First-principles data

Task: estimate the PET-OMAD-S (machine-learned potential) result for NbMo [No. 65].
Answer: formation energy from the elements -0.06 eV atom⁻¹

Q: What does DFT-r2SCAN give for SiSn [No. 44]?
A: The formation energy from the elements is 0.16 eV atom⁻¹.

Q: What does DFT-r2SCAN give for FeCoNi [No. 156] (remark: doubtful: it includes the strain energy of another functional's geometry)?
A: The formation energy from the elements is 0.03 eV atom⁻¹.

Q: What does PET-OMAD-S (machine-learned potential) give for In₃Ga₃Al₄Sb₁₀ [No. 6]?
A: The formation energy from the elements is -0.10 eV atom⁻¹.

Q: What does SevenNet-l3i5 (machine-learned potential) give for HfTaNbTiO8 [Cmm2]?
A: The formation energy from the elements is -2.88 eV atom⁻¹.

Q: What does DFT-PBEsol give for Hf2ZnHgO6 [R3]?
A: The formation energy from the elements is -2.46 eV atom⁻¹.

Task: estimate the PET-MAD-S 1.6 (machine-learned potential) result for Ca₂Sn [No. 194].
Answer: formation energy from the elements -0.75 eV atom⁻¹

Task: estimate the DFT-PBEsol result for AuCu₄Al₅ [No. 8].
Answer: formation energy from the elements -0.25 eV atom⁻¹

Q: What does PET-OMAD-S (machine-learned potential) give for A15 Nb₃Au?
A: The formation energy from the elements is -0.14 eV atom⁻¹.

Q: What does PET-OMat-S (machine-learned potential) give for Ga₃AlN₂AsP [No. 8]?
A: The formation energy from the elements is -0.31 eV atom⁻¹.

Q: What does DFT-PBEsol give for Mg₁₂Co₅Ni [No. 21]?
A: The formation energy from the elements is 0.04 eV atom⁻¹.

Task: estimate the DFT-PBE result for a freestanding sheet of PtCdSb₃ [No. 107] (number of layers: 1) (remark: doubtful: it includes the strain energy of another functional's geometry).
Answer: formation energy from the elements 0.09 eV atom⁻¹

Q: What does MACE-MPA-0+D3(BJ) (machine-learned potential) give for Sn2SiGeO8 [Imm2]?
A: The formation energy from the elements is -2.08 eV atom⁻¹.

Q: What does MACE-MPA-0 (machine-learned potential) give for Cs₂Mg₂Cl₃I₃ [No. 6]?
A: The formation energy from the elements is -1.75 eV atom⁻¹.

Q: What does PET-MAD-S 1.6 (machine-learned potential) give for 1T-TiSe₂ (remark: doubtful: it includes the strain energy of another functional's geometry)?
A: The formation energy from the elements is -1.29 eV atom⁻¹.

Task: estimate the DFT-PBEsol result for tetragonal SrZrO₃ [No. 140] (remark: doubtful: it includes the strain energy of another functional's geometry).
Answer: formation energy from the elements -3.37 eV atom⁻¹
As measured, SrZrO3 (Pnma) has a formation enthalpy of -1767.3 kJ/mol, or -3.6634 eV/atom (298 K).

Q: What does PW91 give for Na₃AgSb₄Se₇S [No. 8] (remark: doubtful: it includes the strain energy of another functional's geometry)?
A: The formation energy from the elements is -0.56 eV atom⁻¹.

Q: What does rev-vdW-DF2 give for PbSnBr₄ [No. 12]?
A: The formation energy from the elements is -1.07 eV atom⁻¹.

Task: estimate the PBEsol+D3(BJ) result for LaAgF₄ [No. 166].
Answer: formation energy from the elements -3.09 eV atom⁻¹

Task: estimate the PET-MAD-S 1.6 (machine-learned potential) result for PbTa₂SiC₂Ge₂ [No. 3].
Answer: formation energy from the elements 0.40 eV atom⁻¹

Task: estimate the PET-OMAD-S (machine-learned potential) result for Bi₂Sb₂S₃Te₃ [No. 8].
Answer: formation energy from the elements -0.21 eV atom⁻¹

Task: estimate the DFT-PBEsol result for Ag₅AuInSn [No. 24].
Answer: formation energy from the elements -0.06 eV atom⁻¹

Task: estimate the DFT (LDA) result for InAl₃N₂P₂ [No. 6] (remark: doubtful: it includes the strain energy of another functional's geometry).
Answer: formation energy from the elements -0.73 eV atom⁻¹

Task: estimate the PET-MAD-S 1.6+D3(BJ) (machine-learned potential) result for In₄AlGa₃Sb₈ [No. 119].
Answer: formation energy from the elements -0.19 eV atom⁻¹

Task: estimate the SevenNet-l3i5 (machine-learned potential) result for ZrTiSn₂Se₈ [No. 10] (remark: doubtful: it includes the strain energy of another functional's geometry).
Answer: formation energy from the elements -0.75 eV atom⁻¹

Q: What does DFT-r2SCAN give for a freestanding sheet of Sn₃PtS₂Se₆?
A: The formation energy from the elements is -0.43 eV atom⁻¹.

Q: What does DFT-PBE give for cubic GaAs?
A: The formation energy from the elements is -0.35 eV atom⁻¹.
When GaAs (F-43m) is measured, the formation enthalpy is -74 kJ/mol, or -0.383 eV/atom (zincblende).

Q: What does MS2 give for KLaTi₂O₆ [No. 121]?
A: The formation energy from the elements is -3.22 eV atom⁻¹.

Q: What does DFT (LDA) give for KTiPBr [No. 160] (remark: doubtful: it includes the strain energy of another functional's geometry)?
A: The formation energy from the elements is -1.06 eV atom⁻¹.

Task: estimate the DFT-r2SCAN result for HfTiVN3 [P3m1].
Answer: formation energy from the elements -1.69 eV atom⁻¹

Task: estimate the DFT-PBEsol result for MoCr₃B₄ [No. 38].
Answer: formation energy from the elements -0.54 eV atom⁻¹

Task: estimate the MACE-MPA-0 (machine-learned potential) result for Zn₂SeTe [No. 156].
Answer: formation energy from the elements -0.58 eV atom⁻¹